r²SCAN+rVV10 run on a free-standing (010) film of 8 cation layers cut from polar orthorhombic (Pca21) HfO2, polar axis c, with 2 H2O taken up on each face per 26 Å² cell (remark: not checked against measurements) finished: surface relaxation of the metal-layer spacing d_1,2 compared with the bulk crystal (first layer outermost, mean of both surfaces) = -1.2 %, surface relaxation of the metal-layer spacing d_2,3 compared with the bulk crystal (first layer outermost, mean of both surfaces) = 0.0 %, surface relaxation of the metal-layer spacing d_3,4 compared with the bulk crystal (first layer outermost, mean of both surfaces) = -0.1 %, surface relaxation of the metal-layer spacing d_4,5 compared with the bulk crystal (first layer outermost, mean of both surfaces) = 0.0 %
r²SCAN+rVV10 run on free-standing Hf0.5Zr0.5O2 slab (parent phase: polar orthorhombic Pca21, orientation: (001), cation layers: 6), polar axis c, Hf and Zr in alternate planes, with 2 × (O added as a peroxide) on each face per 26 Å² cell, faces named by its polarization as cut (remark: not checked against measurements; the film left that phase as it relaxed, and what it became depends on the search) finished: (d_1,2 − d_bulk)/d_bulk for cation planes numbered from the +P face = 3.5 %, (d_2,3 − d_bulk)/d_bulk for cation planes numbered from the +P face = 4.4 %, (d_3,4 − d_bulk)/d_bulk for cation planes numbered from the +P face = 4.2 %, (d_4,5 − d_bulk)/d_bulk for cation planes numbered from the +P face = 4.4 %, (d_5,6 − d_bulk)/d_bulk for cation planes numbered from the +P face = 3.9 %
r²SCAN+rVV10 run on a free-standing (011) film of 5 cation layers cut from monoclinic (P21/c) ZrO2, bare (remark: this method missed its lab check) finished: cation interlayer relaxation Δd_1,2 vs. bulk (counted from the higher-E_vac surface) = -3.7 %, cation interlayer relaxation Δd_2,3 vs. bulk (counted from the higher-E_vac surface) = -1.2 %, cation interlayer relaxation Δd_3,4 vs. bulk (counted from the higher-E_vac surface) = 5.3 %, cation interlayer relaxation Δd_4,5 vs. bulk (counted from the higher-E_vac surface) = -16.5 %